Simulation summary

[DFT-r2SCAN] CuGeO3, Li substituting for Cu in a sheet, 1 in 6: IP = 7.0 eV
[DFT-PBEsol] In2Al2N3P (P3m1), (11-20) surface, 8.5 Å film: IP = 4.6 eV
[HLE17] In2TeS4 (I4/m), (100) surface, 14.5 Å film: IP = 7.5 eV
[HSEsol] rhombohedral Cl₆CsI(112̄0) slab (R3̄m), d_slab = 10.0 Å: IP = 7.7 eV